gas-phase abstraction from the aluminum complex Al(N(CH3)2)3 by O, yielding Al(CH3NCH2)(N(CH3)2)2 and OH | ωB97X-D3(BJ) | first reactant's reacting C–H bond length 1.11 Å | C–H Mayer bond order in the first reactant (reacting bond) 0.95 | Hirshfeld atomic charge on aluminum in reactant 1 0.58 e | net atomic charge on the first reactant's reaction-site C from Hirshfeld population analysis -0.07 e